Within r2SCAN on r2SCAN+rVV10 geometries, one Ne atom in low-density SiO$_{2}$ glass (in the ring of 9 Si and 9 O forming one cell's limiting constriction, whose centre lies 2.68 Å from the nearest atom of the undistorted network, shortest contact 2.74 Å for Ne···O) (remark: not checked against measurements; the glass is a bond-switching model) is found to have a permeation energy barrier ΔE$_{perm}$ (top of the easiest pathway through the glass, with the free gas as zero) of 0.01 eV and a diffusion barrier (highest point on the lowest-barrier path through the glass, relative to the lowest-energy site) of 0.07 eV.
Within r2SCAN ΔSCF, an In atom (with a share of the trapped electrons; neighbours O at 2.09, 2.21, 2.28 and 2.36 Å; nearest metal Zn at 2.52 Å; 2.92 Å from the defect) at interstitial H (charge -1; as a hydroxyl; nearest metals Zn at 2.6 Å, Ga at 2.7 Å, In at 2.7 Å, Zn at 2.8 Å and Ga at 2.8 Å) in amorphous InGaZnO4 (remark: not checked against measurements; a learned potential made the glass; metals trap two of the electrons, and in HSE06 such forms are almost never as stable as charge +1; without the cell's charged background, about 0.2 eV higher per unit of positive charge) is found to have an In 3d binding energy relative to the average for indium in the defect-free film of -0.26 eV.
Within r2SCAN, the (0001) twin boundary of TaN in its WC-type structure is found to have a radius of the largest interstitial hole, to the nearest nucleus of 1.84 Å.
N migration by the interstitial mechanism in monoclinic HfO2 (space group P21/c) (path: the lowest for long-range travel within one plane, charge +3) was studied in r2SCAN (remark: a rival form or path lies close; not checked against measurements), where its energy barrier to migration with the cell volume changed hydrostatically by -1.5% equals 1.899 eV, its energy barrier to migration with the cell volume changed hydrostatically by +1.5% equals 1.709 eV, its diffusion barrier at -2% equibiaxial strain in the (001) plane equals 1.869 eV, its diffusion barrier at +2% equibiaxial strain in the (001) plane equals 1.599 eV, its migration energy at -1% strain under uniaxial stress along [100] equals 1.811 eV and its migration energy at +1% strain under uniaxial stress along [100] equals 1.790 eV.
Within r2SCAN+rVV10, polar orthorhombic (Pca21) Hf0.5Zr0.5O2 with Sc on 12.5% of the cation sites and compensating vacancies on 3.12% of the O sites ((001) film at 0% biaxial strain, one quasi-random Hf14Zr14Sc4O62 cell, single domain, axis 1 the long one and 3 along the polarization as counted from fluorite) is found to have a frozen-ion elastic constant C33 of 443 GPa.
Within r2SCAN, the bcc W(110) / MnP-type PtSi(010) junction (written bottom/top, 14:3 surface unit cells matched, mismatch strain up to 1.8%, each crystal twisted by 6° from the previous one (close-packed rows)) (remark: an idealized interface; a lower structure may exist) is found to have an interlayer separation at the W/PtSi interface, W underneath of 2.21 Å, a nearest-neighbour W–Si distance from the lower W to the upper PtSi of 2.47 Å and a nearest-neighbour W–Pt distance from the lower W to the upper PtSi of 2.67 Å.
Within BEEF-vdW on rescaled rev-vdW-DF2 geometries, Si-doped stepped Ir(211) (one dopant atom on the Ir site 4.6 Å below the surface) (remark: the same calculation in rev-vdW-DF2 missed its lab check on pure metals) is found to have a substitution energy of Si for Ir relative to bulk Si and bulk Ir of -0.24 eV.
gaseous 4-MeC6H4NH2 (name: 4-methylaniline) was studied in CCSD(T)//ωB97X-D3(BJ), where its first vertical ionization energy equals 7.79 eV and its first adiabatic ionization energy equals 7.45 eV.